Computed values

r2SCAN gives a neutral Co-on-Zr antisite in ZrCo2Zn in Fm-3m (32-atom cell) a N(E) within ~0.4 eV of EF of 0.541 states/eV per atom, an electron spin polarization in an energy window around EF of 9.09 % and a largest atomic spin magnetic moment of 2.123 μ_B.

PBEsol gives Pt substituting for Co (site 1 of 4) in Co7Ge4 in P-6m2 (1 in 21) a N(E) within ~0.4 eV of EF of 1.165 states/eV per atom, an electron spin polarization in an energy window around EF of -29.01 %, a total magnetization of the cell of 9.065 μ_B and a largest atomic spin magnetic moment of 1.014 μ_B.